Calculated properties

We ran MACE-MPA-0 (machine-learned potential) on EuLaZn₃In [P3m1, trigonal] and found that its bulk modulus is 40 GPa.
When HfAgNiAl [P6₃mc, hexagonal] (in the HfPdNiAl lattice) is calculated with GGA-PBEsol, the resistivity from phonons at 300 K (in the basal plane) is 26.60 μΩ cm, the resistivity from phonons at 300 K (along c) is 63.79 μΩ cm, the electron-phonon coupling constant λ is 0.338 and the electrons' mean free path at 300 K is 5.141 nm.
We ran N12 on InPS₃Se [P1, triclinic] (ε_[001] = -1.5%, uniaxial) and found that its energy relative to the unstrained cell is 0.805 meV/atom and its uniaxial stress, positive in tension is -0.537 GPa.
We ran LDA on Ca₂AlGaTa₂O₁₀ [C2, monoclinic] and found that its calculated smallest direct gap is 3.785 eV.